| compound | case | functional | remark | result |
|---|---|---|---|---|
| C on O's site with added H near the interface of amorphous Al2O3 on amorphous InGaZnO4 | 1.2 Å into the amorphous InGaZnO4 from interface 1 | r²SCAN | one site in one model; a metastable level in HSE06; the glass itself may hold the carrier; includes a wider rearrangement of the stack; the same calculation in HSE06 missed its lab check | +4/+3 CTL referenced to the VBM of amorphous InGaZnO4 1.07 eV |
| W replacing Ga near the interface of an amorphous HfO2 layer on amorphous InGaZnO4 | 2.8 Å into the amorphous InGaZnO4 from interface 1 | HISS | one site in one model; the glass itself may hold the carrier; a lower state of another sort isn't counted | +3/+1 CTL referenced to the VBM of amorphous InGaZnO4 3.25 eV |
| C replacing O near the interface of an amorphous SiO2 layer on amorphous InGaZnO4 | 6.4 Å into the amorphous InGaZnO4 from interface 2 | r²SCAN | one site in one model; one charge is only metastable; includes a wider rearrangement of the stack; an unsure charge correction; the same calculation in HSE06 missed its lab check | +4/+3 CTL referenced to the VBM of amorphous InGaZnO4 2.58 eV |